Crystal, System, Functional, Remark, Segregation energy from a substitutional site in bulk Cu (negative if bound) [eV]
Hf-doped Σ3 (112)[11̄0] symmetric tilt grain boundary of fcc Cu, "replacing the most tightly squeezed copper atom, one solute atom for every 0.63 nm²", r²SCAN, this method missed its lab check, 0.45